DFT results

the initially bare rutile SnO<sub>2</sub>(110) surface at HBr coverage of 3.1 nm⁻² (periodic surface cell, 1.29 nm² in area) was studied in r2SCAN+rVV10 (remark: from a provisional projection; sensitive to the slab's thickness), where its mean Br-Sn ICOHP (added Br bonded to 1 Sn) equals -4.59 eV and its mean Br-Sn bond order ICOBI (added Br bonded to 1 Sn) equals 0.69.